compound & space group & case & functional & remark & result \\
\hline
diamond cubic elemental silicon & - & substitutional zinc atom adjacent to a hydrogen interstitial defect, charge -1, Cs symmetry, local vibrational mode: the highest of 2, mainly a stretch of Si-H & PBEsol at r2SCAN's lattice & rough, as the stretch pulls hard on its neighbours & harmonic wavenumber (64-site cell, one k-point) 1808 cm-1 \\
4H-SiC & P63mc & B on Si's site next to interstitial C, 4H polytype, charge 0, Cs symmetry, local vibrational mode: the 3rd highest of 5 & HSE06 at r2SCAN's lattice & - & harmonic wavenumber 1074 cm-1 \\
hydroxylated monoclinic HfO2(-111) slab carrying 2.3 bridging and 2.3 terminal OH groups per square nanometer & - & band of the skeletal bend at Hf bonded to F and six O (mixed with the Hf-O stretch of OH bonded to two Hf; skeletal bend at OH bonded to two Hf; the 4th highest in wavenumber of 4 such; one mode per cell) at the reacting site after the step O-H* + WF6 → O-WF5* + HF, A_cell = 1.3 nm² & rev-vdW-DF2 & such values missed their lab check in r2SCAN+rVV10; the product may have lower forms; less sure, as it couples to atoms that were held & harmonic wavenumber 428 cm-1 \\
dried a-SiO2 surface (strained, exposed Si, 1.4 free OH nm⁻²) & - & band of the symmetric C-H stretch of CH3 bonded to Si (3 modes per cell) at the reacting site after the step O-H* + SiMe3(NMe2) → O-SiMe3* + HNMe2, A_cell = 1.5 nm² & r2SCAN+rVV10 & such values missed their lab check in r2SCAN+rVV10; one small patch, and a learned potential made the glass; the product may have lower forms & harmonic wavenumber (intensity-weighted mean) 3014 cm-1; anharmonic wavenumber (Morse estimate) 2890 cm-1; harmonic wavenumber with D in place of H 2166 cm-1 \\
(0001) surface of β-Si3N4 bearing 6.0 OH and 6.0 NH per square nanometer & - & band of the N-H stretch of hydrogen-bonded NH bonded to two Si (9 modes per cell), A_cell = 1.5 nm² & r2SCAN+rVV10 & such values missed their lab check in r2SCAN+rVV10 & harmonic wavenumber (intensity-weighted mean) 3405 cm-1; harmonic wavenumber with D in place of H 2487 cm-1 \\
hydroxylated α-Al2O3(0001), with 15.3 bridging OH per nm² & - & band of the bend of OH bonded to two Al (2 modes per cell) at the reacting site after the step O-H* + SiH2Cl2 → O-SiH2Cl* + HCl, 1.4 nm² cell & r2SCAN+rVV10 & such values missed their lab check in r2SCAN+rVV10; the product may have lower forms; less sure, as it couples to atoms that were held & harmonic wavenumber (intensity-weighted mean) 854 cm-1; harmonic wavenumber with D in place of H 664 cm-1 \\
Ge(100)-(2×1), with one OH and one H on each dimer, and every OH on the same side of the row & - & band of the bend of GeH bonded to three Ge (8 modes per cell), 1.3 nm² cell & PBEsol & - & harmonic wavenumber (intensity-weighted mean) 519 cm-1 \\